Simulation summary

orthorhombic In1 Y2 [Cmcm] by DFT-r2SCAN → ΔH_f -0.43 eV per atom
tetragonal Ag1 Al1 H6 K2 [I4/mmm] by DFT-r2SCAN → ΔH_f -0.19 eV per atom